Calculated properties

thermal ALD of PtSi on Si-terminated PtSi(011) (axes b < a < c) from Pt(acac)2, then SiH4, then H2, doses: 10 Pa for 2 s then 100 Pa for 10 s then 100 Pa for 10 s, with 5 s purges, acac: acetylacetonate by a mean-field microkinetic model on r²SCAN+rVV10//rev-vdW-DF2 (worse than guessing on published processes) (remark: this model missed its lab check; the model has no sink for the precursor's carbon, so any that stays limits growth; saturation is unsure, as dense layers rebuild the surface; no growth of PtSi, with solid SiO2 favoured; that may be false, as this functional puts deposition too far uphill) → net growth per cycle (GPC) of Pt at 100 °C 0.00 atoms/nm², net growth per cycle (GPC) of Si at 100 °C 0.00 atoms/nm², net growth per cycle (GPC) of Pt at 200 °C 0.00 atoms/nm², net growth per cycle (GPC) of Si at 200 °C 0.00 atoms/nm²